A pair made of a substitutional gallium impurity at the silicon site and a silicon vacancy (Ga_Si–V_Si) in 4H-silicon carbide (on the hexagonal site of Si and the quasi-cubic site of Si, net spin 3 μB at charge -2 and 2 μB at charge -3) was studied in HISS (remark: the spin is unsure; the pair isn't bound at some charges; this method missed its lab check), where its charge-state transition level (2-/3-) referenced to the VBM equals 3.01 eV and its charge-state transition level (2-/3-) under the CBM equals 0.67 eV. Within DFT-HSE06, a substitutional rhenium impurity at the zirconium site (Re_Zr) in HZO (Cmmm) (remark: spin-orbit coupling matters here, and is left out; less sure for a partly filled d or f shell; the host's gap may be too narrow) is found to have a charge-state transition level (0/-) referenced to the VBM of 4.38 eV, a charge-state transition level (0/-) under the CBM of 0.98 eV, a charge-state transition level (-/2-) referenced to the VBM of 4.93 eV and a charge-state transition level (-/2-) under the CBM of 0.43 eV.